Simulation summary

Formula; Space group; Theory; Remark; E_f [eV per atom]
Ga6PNSb4; C222; SG4; -; 0.01
indium hafnium oxide (In2Hf2O7); C2/m; HSE; -; -2.56
barium magnesium silicide (Ba2MgSi); Amm2; vdW-DF2; -; -0.24
LaAgCdP2; P3m1; RPA@r2SCAN; -; -0.75
molybdenum diarsenide; P-6m2; SCAN; -; -0.20
HgAlAsSe; R3m; PBEsol+D3(BJ); -; -0.29
intermetallic MgPt2In; Pmm2; HSE; -; -0.80
potassium hexafluorotantalate; Fm-3m; GGA-PBEsol; -; -3.28
intermetallic Zn2InAl2; I4/mmm; PET-MAD-S 1.6 (machine-learned potential); -; 0.08
intermetallic Ti3W; Amm2; HSE; doubtful: it includes the strain energy of another functional's geometry; 0.09
Ag2Zn2AlGaSe6; P1; PET-MAD-S 1.6 (machine-learned potential); -; -0.70
Re2MoS5Te; Cm; optB86b-vdW; doubtful: it includes the strain energy of another functional's geometry; -0.53